At the HSE06@PBE level, the (001) surface plane of PtPdSe₄ (space group P2₁/c, no. 14) (11.8 Å slab) shows an electron affinity χ of 4.43 eV.
At the DFT (PBE) level, the (11-20) surface of In3PAs2 (space group P3m1) (6.4 Å film) shows an electron affinity χ of 4.44 eV.
According to DFT (r2SCAN), the (10-10) surface of wurtzite BP (space group P63mc) (13.8 Å film) has an electron affinity χ of 4.45 eV.
According to DFT (r2SCAN), the (010) surface plane of SnGe₂Te₃ (space group Cm, no. 8) (8.6 Å slab) has an electron affinity χ of 4.08 eV.